Simulation summary

[r2SCAN+rVV10] Cl6InPuRb2 [P21/c]: Pu–Cl nearest-neighbor distance = 2.70 Å, In–Cl nearest-neighbor distance = 3.07 Å, Rb–Cl nearest-neighbor distance = 3.23 Å
[HSE06] Co3SnTe5 [P2/m]: computed bandgap = 0.00 eV
[r²SCAN] ZrCrP [I4/mmm]: Cr–P nearest-neighbor distance = 2.50 Å, Zr–P nearest-neighbor distance = 2.70 Å
[r²SCAN] C4NSc8 [R-3m]: d ln μ/d ln V of the magnetic moment μ = 0.22, bulk modulus B = 110 GPa